Calculated properties

1. B2 IrAl (Pm-3m), Sc substituting for Ir, 3.12% Sc: r2SCAN+rVV10 density of states N(E) averaged over approximately EF ± 0.4 eV 0.339 states/eV per atom
2. Ba2CuO3 (C2/m): r²SCAN density of states N(E) averaged over approximately EF ± 0.4 eV 0.135 states/eV per atom
3. Cu2HgSnS2Te2 (C2), neutral native Cu interstitial, 32-atom host supercell: HSE (remark: doubtful: the average over energy may be far from the value at the Fermi level itself, and can even change the other way) density of states N(E) averaged over approximately EF ± 0.4 eV 0.113 states/eV per atom
4. HfFeB4 (Cmmm), neutral B vacancy (site 3 of 3), 24-atom cell: rMS-RPBEl density of states N(E) averaged over approximately EF ± 0.4 eV 0.329 states/eV per atom
5. Ir2CuO6 (P4_2/mnm), substitutional F on the O site (site 1 of 2), substitution level 1/24: AM05 density of states N(E) averaged over approximately EF ± 0.4 eV 0.681 states/eV per atom
6. Sr4Zn (I4/mmm): GGA-PBEsol density of states N(E) averaged over approximately EF ± 0.4 eV 1.093 states/eV per atom
7. Sc3ZrSn2 (P-4m2), neutral vacancy on the Zr sublattice, 24-atom host supercell: r²SCAN (remark: doubtful: the average over energy may be far from the value at the Fermi level itself, and can even change the other way) density of states N(E) averaged over approximately EF ± 0.4 eV 0.869 states/eV per atom
8. CoPt3 (Pm-3m), substitutional Ga on the Pt site, 8.33% Ga-doped: r²SCAN density of states N(E) averaged over approximately EF ± 0.4 eV 0.708 states/eV per atom, spin polarization near the Fermi level -28.85 %, cell spin magnetic moment 11.62 Bohr magnetons, max. atomic spin moment ms 2.214 Bohr magnetons
9. AgCuNiSn (P2_1/m), neutral vacancy on the Sn sublattice, 32-atom host supercell: HSE density of states N(E) averaged over approximately EF ± 0.4 eV 0.302 states/eV per atom
10. Zr6RuBi2 (P31m): optB86b-vdW density of states N(E) averaged over approximately EF ± 0.4 eV 0.948 states/eV per atom
11. CrTi2ZrN4 (P4/mmm), neutral antisite Ti on the Zr sublattice, 32-atom host supercell: GGA-PBEsol density of states N(E) averaged over approximately EF ± 0.4 eV 0.429 states/eV per atom, spin polarization near the Fermi level 3.88 %, max. atomic spin moment ms 2.256 Bohr magnetons
12. ZrPd14Au (P4/mmm), neutral O interstitial, 32-atom host supercell: TM density of states N(E) averaged over approximately EF ± 0.4 eV 1.150 states/eV per atom
13. hexagonal TiB2, substitutional Br on the B site, substitution level 1/16: HSE density of states N(E) averaged over approximately EF ± 0.4 eV 0.299 states/eV per atom
14. NiAg8In5 (Pm): r²SCAN density of states N(E) averaged over approximately EF ± 0.4 eV 0.335 states/eV per atom
15. TiHf2TaSe8 (C2/m): HSE06+D3(BJ) density of states N(E) averaged over approximately EF ± 0.4 eV 0.272 states/eV per atom
16. Ga2Al4N5As (Cm): HSE density of states N(E) averaged over approximately EF ± 0.4 eV 0.021 states/eV per atom